rev-vdW-DF2 run on trigonal Nb₂SnSe₆ (space group #164) finished: density of states N(E) averaged over approximately E_F ± 0.2 eV = 0.529 states/eV per atom, Hill shear modulus = 24.22 GPa, VRH Young's modulus = 59.98 GPa, c11 = 120.0 GPa, c12 = 28.59 GPa, c13 = 13.57 GPa
r2SCAN+D3(BJ) run on orthorhombic VWS₄ (space group #38) finished: density of states N(E) averaged over approximately E_F ± 0.2 eV = 0.169 states/eV per atom, DOS spin polarization near E_F = -70.13 %, max. atomic spin moment m_s = 0.936 μ_B
HSE12 run on Zn3Y (space group Pm-3m) finished: density of states N(E) averaged over approximately E_F ± 0.2 eV = 0.602 states/eV per atom, Fermi velocity averaged over the Fermi surface = 6.440 10⁵ m/s
vdW-DF3-opt1 run on orthorhombic HfIrCu (space group #63), -1.6% isotropic strain within the (010) plane finished: density of states N(E) averaged over approximately E_F ± 0.2 eV = 0.530 states/eV per atom, energy relative to the unstrained structure = 8.170 meV atom⁻¹, mean biaxial stress (tension positive) = -4.811 GPa
DFT (PBEsol) run on rhombohedral Ga₂Se₃ (space group #167) finished: density of states N(E) averaged over approximately E_F ± 0.2 eV = 0.079 states/eV per atom
AM05 run on rhombohedral In₅N₂As₃ (space group #160), at 3 GPa finished: density of states N(E) averaged over approximately E_F ± 0.2 eV = 0.100 states/eV per atom
SCAN run on Ta2Zr2VN5 (space group P-6m2) finished: density of states N(E) averaged over approximately E_F ± 0.2 eV = 0.398 states/eV per atom
r2SCAN+SOC run on Zn4GaSn (space group Pmmm) finished: density of states N(E) averaged over approximately E_F ± 0.2 eV = 0.310 states/eV per atom
DFT-LDA run on tetragonal CdCuGe₂P₄ (space group #82) finished: density of states N(E) averaged over approximately E_F ± 0.2 eV = 0.476 states/eV per atom
rMS-RPBEl run on rhombohedral Mg₃TaRh₄ (space group #166) finished: density of states N(E) averaged over approximately E_F ± 0.2 eV = 0.304 states/eV per atom
HSE06 hybrid DFT run on tetragonal TiNbZn₂ (space group #123), +1% axial strain in the [100] direction finished: density of states N(E) averaged over approximately E_F ± 0.2 eV = 0.477 states/eV per atom, Fermi velocity averaged over the Fermi surface = 5.133 10⁵ m/s, energy relative to the unstrained structure = 0.667 meV atom⁻¹, longitudinal stress in uniaxial tension (+) or compression (−) = 1.458 GPa
LDA (VWN) run on rhombohedral SrNiCuGa (space group #160) finished: density of states N(E) averaged over approximately E_F ± 0.2 eV = 0.542 states/eV per atom, Fermi velocity averaged over the Fermi surface = 5.512 10⁵ m/s
optB86b-vdW run on monoclinic ScHfZr₃ (space group #8), +2.4% isotropic strain within the (001) plane finished: density of states N(E) averaged over approximately E_F ± 0.2 eV = 1.524 states/eV per atom, energy relative to the unstrained structure = 10.21 meV atom⁻¹, mean biaxial stress (tension positive) = 2.946 GPa
MS1 run on Ti2MoNi (space group P4/mmm) finished: density of states N(E) averaged over approximately E_F ± 0.2 eV = 0.900 states/eV per atom, Fermi velocity averaged over the Fermi surface = 3.160 10⁵ m/s
LDA+SOC run on tetragonal Si₅CGe₄ (space group #119), at 3 GPa finished: density of states N(E) averaged over approximately E_F ± 0.2 eV = 0.067 states/eV per atom
r2SCAN meta-GGA run on cubic Nb₃CrC₄ (space group #221), biaxially strained by +2% in the (001) plane, cell otherwise fixed finished: density of states N(E) averaged over approximately E_F ± 0.2 eV = 0.316 states/eV per atom, DOS spin polarization near E_F = 1.59 %, max. atomic spin moment m_s = 2.438 μ_B, energy relative to the unstrained structure = 19.23 meV atom⁻¹, mean biaxial stress (tension positive) = 13.41 GPa
M06-SX run on trigonal Au₂GeSTe₂ (space group #156) finished: density of states N(E) averaged over approximately E_F ± 0.2 eV = 0.298 states/eV per atom
MS1 run on tetragonal TaSb₂ (space group #139) finished: density of states N(E) averaged over approximately E_F ± 0.2 eV = 0.504 states/eV per atom
vdW-DF-C09 run on orthorhombic MnAu₅ (space group #65) finished: density of states N(E) averaged over approximately E_F ± 0.2 eV = 0.383 states/eV per atom, DOS spin polarization near E_F = -24.18 %, max. atomic spin moment m_s = 4.084 μ_B
DFT-LDA run on LaCd5 (space group P6/mmm) finished: density of states N(E) averaged over approximately E_F ± 0.2 eV = 0.417 states/eV per atom
DFT (PBEsol) run on trigonal AuCuAg (space group #156) finished: density of states N(E) averaged over approximately E_F ± 0.2 eV = 0.278 states/eV per atom, c11 = 219.5 GPa, c12 = 123.0 GPa, c13 = 94.98 GPa, c33 = 251.3 GPa, c44 = 27.04 GPa
optB88-vdW run on VRh (space group P2/m), +2% biaxial strain in the (001) plane finished: density of states N(E) averaged over approximately E_F ± 0.2 eV = 0.816 states/eV per atom, energy relative to the unstrained structure = 13.01 meV atom⁻¹, mean biaxial stress (tension positive) = 7.276 GPa
DFT (PBEsol) run on tetragonal HfTiMnAu (space group #99) finished: density of states N(E) averaged over approximately E_F ± 0.2 eV = 0.799 states/eV per atom, Fermi velocity averaged over the Fermi surface = 3.398 10⁵ m/s, Hill shear modulus = 45.34 GPa, VRH Young's modulus = 124.9 GPa, c11 = 261.8 GPa, c12 = 99.85 GPa
r2SCAN+SOC run on rhombohedral BaPdCuGa (space group #160), biaxially strained by +3% in the (0001) plane, cell otherwise fixed finished: density of states N(E) averaged over approximately E_F ± 0.2 eV = 0.564 states/eV per atom, Fermi velocity averaged over the Fermi surface = 5.318 10⁵ m/s, energy relative to the unstrained structure = 21.11 meV atom⁻¹, mean biaxial stress (tension positive) = 4.617 GPa